First-principles data

Task: estimate the rev-vdW-DF2 result for the reaction MoH2Cp2* → MoH2(Cp)* + (Cp)* on Mo(110) precovered with 10.3 CO per nm² (A = 1.75 nm²) (remark: the saddle has no imaginary mode on a rigid slab).
Answer: transition-state Mo–C bond length for the bond being broken 2.51 Å, net atomic Bader charges summed over the adsorbate in the transition state -0.49 e and ZPE correction to the forward barrier 0.00 eV